Computed values

* monoclinic NiCoSi4 (C2/m, #12): PBE N(E) within ~0.4 eV of E_F 0.176 states/eV per atom
* Heusler SnCo2Ti(110) slab, 8.5 Å thick film: r²SCAN (remark: doubtful) work function Φ 4.41 eV
* trigonal Ge2SbGaTe5 (P3m1, #156), Si incorporated on the Sb sublattice, substituted fraction x = 1/4: optB88-vdW N(E) within ~0.4 eV of E_F 0.338 states/eV per atom
* hcp Tc (P63/mmc), (0001) surface, 8.8 Å film: revPBE N(E) within ~0.2 eV of E_F 0.715 states/eV per atom